First-principles data

compound  symmetry  case  method  remark  result
cubic GaFeNbLi  F-43m  -  r2SCAN  -  K0 126 GPa
monoclinic VMnF5  C2/c  -  r2SCAN+U  -  atomic volume 13.1 A^3/atom
trigonal Gd4O5  P-3m1  -  r2SCAN  the magnetic order is undecided  maximum local magnetic moment 7.60 μ_B; μ0M 0.31 T; abs((N_↑ − N_↓)/(N_↑ + N_↓)) at EF 39 %; energy change from FM to the most stable non-FM ordering -6 meV per magnetic atom
TiAlAs2  Cmc21  -  r2SCAN+rVV10  -  atomic volume 19.9 A^3/atom
orthorhombic MnNb4C2  Cmcm  -  r2SCAN  -  E_form -0.42 eV/atom
monoclinic Be2Cu2GeO5  P21/m  -  r2SCAN+rVV10  -  crystallographic density Dx 5.51 g/cm³; formation energy with respect to competing phases 64 meV/atom; cohesive energy Ec 5.31 eV/atom
tetragonal Ga2ZnS4  P-42m  -  PBEsol  -  magnetization M 0.00 Bohr magnetons per atom
orthorhombic Sc3Be2O2N3  Cmc21  -  r2SCAN  -  magnetization M 0.00 Bohr magnetons per atom
monoclinic VRu2O7  Cc  -  r2SCAN+rVV10  -  magnetization M 0.00 Bohr magnetons per atom
monoclinic PdAg3YO4  C2/m  -  r2SCAN  -  atomic volume 18.5 A^3/atom
tetragonal Ga2FeMn  P4/mmm  -  r2SCAN  -  E_form -0.18 eV/atom
monoclinic TcN2H8O3  C2  -  r2SCAN+rVV10  -  maximum local magnetic moment 1.34 μ_B; μ0M 0.00 T; energy change from FM to the most stable non-FM ordering -347 meV per magnetic atom
ScGe3Te  P-3m1  -  r2SCAN  -  magnetization M 0.00 Bohr magnetons per atom
tetragonal Mn2Cr3  I4/mmm  -  r2SCAN+DMFT at 600 K with a fixed double counting, paramagnetic  -  DMFT spectral gap in the paramagnetic state 0.0 eV; largest DMFT instantaneous local moment m_inst along the spin quantisation axis 2.33 μ_B; largest long-lived local moment along one axis in paramagnetic DMFT 1.13 μ_B
rhombohedral AlBe4O4N  R-3m  -  diffusion Monte Carlo on cohesion (with LDA's fixed nodes, against r2SCAN)  -  DMC correction to the cohesive energy -0.16 eV/atom
monoclinic Mn6N  C2/m  -  r2SCAN  -  maximum local magnetic moment 3.29 μ_B; μ0M 0.00 T; abs((N_↑ − N_↓)/(N_↑ + N_↓)) at EF 0.00 %; energy change from FM to the most stable non-FM ordering -206 meV per magnetic atom
orthorhombic AuPd3Ni2  Pmma  -  PBEsol+DMFT at 600 K with a fixed double counting  -  smaller of the magnetic-ion shares of the valence and conduction band edge states in DMFT, taken as 0 when no gap exists or a wide band sets it 0.00 %
tetragonal VAl2O4  P4122  -  r2SCAN  -  K0 219 GPa
orthorhombic MoAsO4  Pna21  gap: HSE06, wavelength: 589, thickness: 500  r2SCAN+U  -  computed EP at the smallest direct gap 0.07 eV
monoclinic Fe21Zn2Mg7O39N  Cm  -  HSE06  -  computed Eg 1.46 eV
Cu9CoO5  P2/c  -  HSE06  -  computed Eg 1.67 eV
triclinic Sn2Cr2S5  P-1  -  r2SCAN+rVV10  -  atomic volume 20.7 A^3/atom
orthorhombic Fe2Ba3B4C4AsP  Aea2  -  r2SCAN  -  crystallographic density Dx 5.15 g/cm³; cohesive energy Ec 5.58 eV/atom; total DOS at the Fermi energy 0.076 per eV per atom
Ca2CuIn  P-3m1  -  r2SCAN  -  atomic volume 25.3 A^3/atom
tetragonal Ag3Co3Y  I4/mmm  -  r2SCAN  the magnetic order is undecided  magnetization M 0.67 Bohr magnetons per atom
Ta2OsSi  P42/n  (110) surface  PBEsol  -  γ_surf 2.49 J/m²
triclinic Sb2SiSe5  P-1  -  HSE06+D3  -  computed Eg 1.80 eV
BiOsO4  P-1  -  r2SCAN  -  maximum local magnetic moment 0.98 μ_B; μ0M 0.00 T
tetragonal GaZn2CuS4  I-4  -  derived from r2SCAN and from the RPA on formation and cohesion (on r2SCAN's orbitals)  -  unsigned error in the DFT E_form relative to RPA 0.04 eV/atom
trigonal AlSiTe3  P-31m  -  r2SCAN  -  magnetization M 0.00 Bohr magnetons per atom
rhombohedral Cr4NbC3  R-3m  double counting: fixed, bands: pbesol, kelvin: 600  PBEsol+DMFT at 600 K with a fixed double counting  -  smaller of the magnetic-ion shares of the valence and conduction band edge states in DMFT, taken as 0 when no gap exists or a wide band sets it 0.00 %
MgPt3O4  Cmmm  (011) surface  r2SCAN  -  γ_surf 1.58 J/m²